With SevenNet-l3i5 (machine-learned potential), we obtain for antiperovskite Y3AlC a volume of 23.4 Å³/atom. Calculations on Ta4ZnPd5 (Cmmm, orthorhombic) with DFT-PBEsol yield a volume of 15.5 Å³/atom. Calculations on Hg2SnSiAs4 (I-4) with DFT-HSE06 yield a volume of 26.2 Å³/atom. Calculations on CoPt2 (Immm, orthorhombic) with DFT-r2SCAN yield a volume of 14.1 Å³/atom. With DFT-HSE06, we obtain for Ti8Fe3Ni (P422, tetragonal) a volume of 14.8 Å³/atom. With PET-OMat-S+D3(BJ) (machine-learned potential), we obtain for InSiTe2S (C2, monoclinic) a volume of 27.6 Å³/atom. Calculations on KBr2 (C2/m) (+4.5% biaxial strain in the (100) plane) with DFT-HSE06 yield a volume of 43.6 Å³/atom. Calculations on Ni2CuAl (Fm-3m, cubic) with MS-B86bl yield a volume of 11.3 Å³/atom. With DFT-r2SCAN, we obtain for CaYPd2 (P4/mmm, tetragonal) a volume of 21.7 Å³/atom. Calculations on V8Rh (I4/mmm, tetragonal) with DFT-PBEsol yield a volume of 12.9 Å³/atom. With DFT-r2SCAN, we obtain for Cu2Ge (P-62m, hexagonal) a volume of 13.1 Å³/atom. With r2SCAN+rVV10, we obtain for ordered W0.25Mo0.75Se2 (P-6m2, hexagonal) (uniaxially strained by +0.75% along [11-20]) a volume of 20.7 Å³/atom.